Compound; Symmetry; Method; Remark; Formation enthalpy [eV atom⁻¹]
B3 BeTe; -; PET-OMAD-S (machine-learned potential); -; -0.4
Ti2TaSi3; P2/m; HSE06; -; -0.4
CaBi2TiO6; R3; PBEsol; -; -2.2
Sr3ZnGe3Si2; P-62m; PBEsol; -; -0.3
Pt2Mo-type VNi2; Immm; vdW-DF-cx; -; -0.3
ordered Al0.75Ga0.25As0.25Sb0.75; Pmm2; r2SCAN; -; -0.3
Ta2V2CN; P3m1; PBEsol; -; -0.8
Mg2AuAg; Fm-3m; PBEsol; -; -0.4
PbAl2ZrO6; P-3m1; TM; -; -2.6
MnGa2; P4/mmm; RPA@PBEsol; doubtful: it includes the strain energy of another functional's geometry; -0.2
Zr3NbPd2; P4/mmm; MACE-MPA-0 (machine-learned potential); -; -0.4
Pt6GaGe; I-42m; PBEsol; -; -0.4
BiPS2I2; Pm; PET-OMat-S+D3(BJ) (machine-learned potential); -; -0.4
BaCuAgVS4; C2; WC; doubtful: it includes the strain energy of another functional's geometry; -0.9
YPt2Al3; P6/mmm; vdW-DF3-opt2; -; -1.0
LiLa2CuO2S2; P-4m2; r2SCAN+D4; -; -2.6
PbBeZn2S4; P3m1; HSE06; -; -0.8
Sc3AlO; Pm-3m; r2SCAN; -; -1.6
CsMgZn3Sb3; Pmm2; r2SCAN; -; -0.3
LaYIrPd; F-43m; r2SCAN; -; -0.8
PtPd3; I4/mmm; SCAN; -; 0.0
ordered CsBr0.75I0.25; Cmmm; r2SCAN+D3(BJ)-ATM; doubtful: it includes the strain energy of another functional's geometry; -2.1
BeCd2HgSe4; Pmm2; PBEsol; -; -0.5
Hf7Ir; I4/mmm; LDA; doubtful: it includes the strain energy of another functional's geometry; -0.1